Calculated properties

We ran rev-vdW-DF2 on BCl* on Cu(111) and found that its nearest surface Cu distance from adsorbate B is 2.03 angstrom and its intramolecular B–Cl bond length of the adsorbed species is 1.72 angstrom.

We ran DD-RSH-CAM on Ca on In's site in ZnInGaO4 (R3m) (remark: a lower state may be missing; this method missed its lab check on levels) and found that its emission FWHM at 300 K for electron capture in charge state 0 is 0.67 eV.

We ran r2SCAN meta-GGA on an In atom (bonded to 5 O; 2.72 Å from the defect) at interstitial H (charge -1; as a hydroxyl; nearest metals Zn at 2.1 Å, Zn at 2.3 Å, Ga at 2.3 Å, In at 2.7 Å and In at 3.0 Å) in amorphous In-Ga-Zn oxide (In:Ga:Zn = 2:1:1) (remark: not checked against measurements; a learned potential made the glass; it may ionize in a larger cell; metals trap two of the electrons, and in HSE06 such forms are almost never as stable as charge +1; without the cell's charged background, about 0.2 eV higher per unit of positive charge; with the core hole its sign may differ) and found that its In 1s binding energy shift without final-state effects, relative to the In average in the defect-free film is -0.67 eV and its ΔE_B(In 1s, initial state) with respect to the same site in the defect-free cell is -0.02 eV.

We ran r2SCAN-D4//ωB97X-D3(BJ) on the gas-phase ion-pair formation e⁻ + TiCl4(OMe2) → TiCl4⁻ + Me2O⁺ + e⁻ (remark: not checked against measurements) and found that its thermochemical threshold at 0 K is 7.40 eV.